Simulation summary

| Crystal | Theory | Remark | Bond strength (BDE, 0 K) [eV] |
|---|---|---|---|
| gas-phase dissociation Ge(OEt) → Ge + OEt | ωB97M-V//ωB97X-D3(BJ) | not checked against measurements; an atom's spin-orbit lowering may be too small; a structure keeps a stray imaginary mode | 3.61 |